Calculated properties

Task: estimate the DFT-r2SCAN result for Au4AgZn2Al (R-3m).
Answer: lattice constant a 4.488 Å and lattice constant c 22.37 Å

Task: estimate the DFT-r2SCAN result for monoclinic K<sub>4</sub>IrO<sub>4</sub> (C2/m).
Answer: calculated widest gap near the Fermi level 0.954 eV and calculated gap between filled and empty levels 0.954 eV

Task: estimate the PET-OMat-S (machine-learned potential) result for the rock-salt SrS (001) surface (Fm-3m) (thickness t = 17.9 Å).
Answer: surface energy 0.38 J/m2

Q: What does DFT-HSE06 give for the rhombohedral BaPdAg<sub>2</sub>Ga<sub>4</sub> (10-10) surface (R-3m) (thickness t = 5.1 Å) (remark: doubtful: it includes the strain energy of another functional's geometry)?
A: The surface energy is 0.70 J/m2.

Task: estimate the HISS result for the (110) surface of TlPS3 (Immm) (10.2 Å film).
Answer: calculated band gap 3.41 eV

Q: What does DFT-HSE06 give for the orthorhombic Rh<sub>3</sub>Co<sub>7</sub> (110) surface (Amm2) (thickness t = 5.8 Å)?
A: The net moment is 1.69 μB/atom.

Task: estimate the PBEsol+D3(BJ) result for rhombohedral CdAlSbTe (R3m).
Answer: calculated widest gap near the Fermi level 0.890 eV and calculated gap between filled and empty levels 0.890 eV

Task: estimate the DFT-r2SCAN result for the orthorhombic MoPd<sub>2</sub> (100) surface (Cmcm) (thickness t = 4.1 Å).
Answer: work function 5.19 eV

Task: estimate the PET-OMat-S (machine-learned potential) result for HgSb2S2Cl2 (C2/m) (remark: doubtful: it relaxed to a cell whose proportions differ from the given one's by over 8%).
Answer: bulk modulus 7 GPa

Q: What does HISS give for a film with its surfaces parallel to the (0001) planes of Zr<sub>3</sub>In (approximately 10 Å thick, with Sn on the outermost In sites)?
A: The work function is 4.14 eV.

Task: estimate the DFT-PBEsol result for the cubic TiTaMoIr (110) surface (F-43m) (thickness t = 8.9 Å).
Answer: density of states within about 0.2 eV of the Fermi level 0.716 states/eV per atom

Task: estimate the rMS-RPBEl result for a Fe atom occupying a Ru lattice site in tetragonal Ru<sub>2</sub>AlSi (P4/mmm) (on 1 of 16 sublattice sites) (remark: doubtful: it includes the strain energy of another functional's geometry).
Answer: substitution energy 0.80 eV

Q: What does DFT-r2SCAN give for monoclinic Mg<sub>2</sub>Zn<sub>3</sub>Se<sub>4</sub>Te (Cm)?
A: The calculated band gap is 1.10 eV.

Q: What does WC give for tetragonal FeRh<sub>2</sub>Al<sub>3</sub> (P4/mmm) (remark: doubtful: it includes the strain energy of another functional's geometry)?
A: The energy of formation is -0.84 eV/atom.

Q: What does DFT (LDA) give for Ge substituting for Au in NbAu2 (P6/mmm) (1 in 18) (remark: doubtful: it includes the strain energy of another functional's geometry)?
A: The substitution energy is 0.89 eV.

Q: What does EAM (force field) give for Pd2Au8Ag (C2/m)?
A: The volume is 16.5 Å³/atom.